Simulation summary

| Formula | Case | Method | Remark | Ir 4f7/2 core-level binding energy relative to EF (calibrated against one experimental peak) [eV] | Binding energy offset of the iridium 4f7/2 photoemission peak from the substrate's own peak [eV] |
|---|---|---|---|---|---|
| (111) surface of iridium with 25% of its fcc hollows occupied by oxygen in a 2×2 superstructure | surface Ir atom (bonded to 9 Ir, and to C of the adsorbate; 1.1 Å below the adsorbate-free surface's top heavy atom) beside intact adsorbed RuCp2, coverage = 0.98/nm2 | RPBE ΔSCF on r2SCAN+rVV10 geometries | its lab check passed, but had no case like this; partly dissociated, with a bond stretched by over 18% | 60.49 | -0.32 |